Calculated properties

DFT (r2SCAN) gives tetragonal Mn2AgAu9 (space group P4/mmm) an avg. Bader vol. (Mn) of 11.2 Å^3, an avg. Bader vol. (Ag) of 15.3 Å^3 and an avg. Bader vol. (Au) of 18.7 Å^3.

DFT (r2SCAN) predicts that BaInF5 (space group Immm) has an avg. Bader vol. (Ba) of 26.3 Å^3, an avg. Bader vol. (In) of 11.3 Å^3 and an avg. Bader vol. (F) of 17.8 Å^3.

DFT (r2SCAN) gives rhombohedral AgIn12Sn6 (space group R-3) an avg. Bader vol. (Ag) of 21.8 Å^3, an avg. Bader vol. (In) of 26.0 Å^3 and an avg. Bader vol. (Sn) of 28.1 Å^3.

r2SCAN+rVV10 gives orthorhombic Y4AlTe3 (space group Cmmm) an avg. Bader vol. (Y) of 17.7 Å^3, an avg. Bader vol. (Al) of 37.4 Å^3 and an avg. Bader vol. (Te) of 40.8 Å^3.

DFT (r2SCAN) predicts that tetragonal Fr3SeF7 (space group P4/mbm) has an avg. Bader vol. (Fr) of 39.6 Å^3, an avg. Bader vol. (Se) of 9.4 Å^3 and an avg. Bader vol. (F) of 16.4 Å^3.

DFT (r2SCAN) gives monoclinic AuZn5Ga2 (space group Cm) an avg. Bader vol. (Au) of 23.8 Å^3, an avg. Bader vol. (Zn) of 15.2 Å^3 and an avg. Bader vol. (Ga) of 17.0 Å^3.

DFT (r2SCAN) predicts that CaLaMg2Ag4 (space group R-3m) has an avg. Bader vol. (Ca) of 13.8 Å^3, an avg. Bader vol. (La) of 22.7 Å^3, an avg. Bader vol. (Mg) of 9.0 Å^3 and an avg. Bader vol. (Ag) of 31.9 Å^3.

r2SCAN+rVV10 gives triclinic C24H23NO5S (space group P1) an avg. Bader vol. (C) of 9.7 Å^3, an avg. Bader vol. (H) of 6.2 Å^3, an avg. Bader vol. (O) of 17.2 Å^3, an avg. Bader vol. (N) of 13.2 Å^3 and an avg. Bader vol. (S) of 27.8 Å^3.